Simulation summary

* Fr5AuBr4 (I4/mmm): PET-MAD-S 1.6 (machine-learned potential) (remark: without LO-TO splitting) highest zone-center phonon 62 cm-1
* orthorhombic SrPbHf₂O₆ (Imm2), neutral oxygen vacancy defect (site 1 of 3), 30-atom supercell: ωB97X computed gap between filled and empty levels 5.554 eV
* SrSn2Se3 (C2/m), In substituting for Sn, 1 in 10: r²SCAN lattice constant a 7.474 Å, lattice constant b 13.01 Å, lattice constant c 4.336 Å, mean distance from the doped site to its 6 nearest neighbours 3.067 Å, change in volume per atom -0.343 %
* monoclinic KCr₃S₅ (C2/m), chromium-site cadmium (site 1 of 4), 1/12 substitution: PBEsol+DMFT (remark: not the ground state) largest lasting moment of a d shell in the paramagnet 3.144 μB, largest instantaneous moment of a d shell 3.351 μB
* Heusler TiCo₂Al (Fm3̄m), titanium-site strontium, 1/8 substitution: r2SCAN+rVV10 substitution energy 5.50 eV
* tavorite-type HFeSO₅ (C2/c), neutral sulfur vacancy defect, 32-atom supercell: GGA-PBEsol (remark: not the ground state) density of states within about 0.4 eV of the Fermi level 0.394 states/eV per atom, spin polarisation near the Fermi level -67.11 %, net spin moment of the cell 17.94 μB, largest spin moment on one atom 3.747 μB
* Rh2NiAl (Fm-3m), (110) surface, 10.4 Å film: LDA density of states within about 0.2 eV of the Fermi level 1.331 states/eV per atom, spin polarisation near the Fermi level -24.89 %, largest spin moment on one atom 0.728 μB
* cubic cadmium(II) oxide (Fm3̄m): HSE06 density of states within about 0.4 eV of the Fermi level 0.009 states/eV per atom
* YbCr4Al8 (I4/mmm), Co substituting for Cr, 25% Co: vdW-DF2 (remark: 4f moments left out) density of states within about 0.4 eV of the Fermi level 0.738 states/eV per atom, spin polarisation near the Fermi level 0.29 %, net spin moment of the cell 3.797 μB, largest spin moment on one atom 1.919 μB
* monoclinic barium disilicide (C2/m), silicon-site germanium (site 2 of 2), 1/16 substitution: HSE06 substitution energy -0.17 eV
* InGa2As2Sb (Cm), neutral H interstitial, 36-atom cell, from the pure elements: LDA (remark: doubtful: it includes the strain energy of another functional's geometry) formation energy 1.24 eV
* EuHg₃, (0001) film, ≈8 Å thick, Eu → La substitution at the outermost Eu sites: GGA-PBEsol magnetic moment 0.60 μB/atom
* orthorhombic NiAgCu₁₂Ge₂ (Imm2): SevenNet-l3i5 (machine-learned potential) bulk modulus 145 GPa
* tetragonal TaMoN (P4/nmm), tantalum-site sodium, 1/8 substitution: PET-OMat-S (machine-learned potential) substitution energy 1.96 eV
* orthorhombic Cs₂TlSb (Imm2): r²SCAN lattice constant a 4.654 Å, lattice constant b 6.362 Å, lattice constant c 12.39 Å, density 5.357 g/cm³, mean distance to the nearest neighbour 3.460 Å, shortest distance between two atoms 2.995 Å
* Hf4Zr2GaBi2 (Amm2): r²SCAN density 11.50 g/cm³, mean distance to the nearest neighbour 2.850 Å, lattice constant a 3.977 Å, lattice constant b 13.18 Å, lattice constant c 7.631 Å, mean distance from Hf to its 11 nearest neighbours 3.129 Å
* rhombohedral BeHgS₂(112̄0) surface (R3m), 3.7 Å thin film: GGA-PBEsol electron affinity 3.90 eV
* orthorhombic Hf₂Zr₄CoIn₂ (Amm2): r²SCAN mean distance from Hf to its 2 nearest neighbours 3.015 Å
* W₂Al, (11-20) film, ~13 Å thick ({110} of the parent cubic lattice): r²SCAN work function 4.93 eV
* monoclinic Sr₂PdAg (P2₁/m): HSE06 computed band gap 0.00 eV
* CoNiAs (F-43m), Mn substituting for Co, 1 in 8: r2SCAN+rVV10 density of states within about 0.4 eV of the Fermi level 0.586 states/eV per atom
* Ga2STe2 (Imm2), (100) surface, 8.2 Å film: HSEsol+SOC electron affinity 3.76 eV
* orthorhombic K₂PdTe₂(100) surface (Immm), 6.0 Å thin film: r²SCAN surface energy 0.59 J/m2
* tetragonal FeMoO₄Cl (P4/nmm), sheet, number of layers: 2: HSE06 (remark: not the ground state) electron affinity 6.31 eV
* monoclinic Sr₃In₁₁ (C2/m), strontium-site potassium (12-fold site), 1/6 substitution: vdW-DF-cx density of states within about 0.4 eV of the Fermi level 0.386 states/eV per atom
* trigonal Nb₂W₂S₇Te (P3m1), neutral sulfur-on-tungsten antisite (site 2 of 2), 36-atom supercell: r2SCAN+D3(BJ)-ATM (remark: doubtful: the cells may differ in a second way, such as a distortion that only some of them made, so their differences needn't come from the stated change) density of states within about 0.4 eV of the Fermi level 0.363 states/eV per atom
* hexagonal HfSiC₂ (P6₃mc), silicon-site antimony (site 2 of 2), 1/12 substitution: HSE06 (remark: doubtful: it includes the strain energy of another functional's geometry) substitution energy 1.89 eV
* monoclinic Hf₂Nb₃TiC₆ (C2/m): GGA-PBEsol bulk modulus 286 GPa
* orthorhombic In₂TeS(110) surface (Pmn2₁), 9.4 Å thin film: r²SCAN computed smallest direct gap 1.618 eV
* trigonal BaZrPd₂Sb₂(112̄0) surface (P3̄m1), 9.1 Å thin film: optPBE-vdW density of states within about 0.2 eV of the Fermi level 0.407 states/eV per atom
* orthorhombic CoGa₂ (Cmcm): PET-OMat-S (machine-learned potential) volume 14.0 Å³/atom
* cubic Nb₃CoC₄ (Pm3̄m): HSE06 (remark: doubtful: the cell and its end members may not have kept one structure) energy of mixing from NbC and CoC in the Fm-3m structure 1.720 meV/atom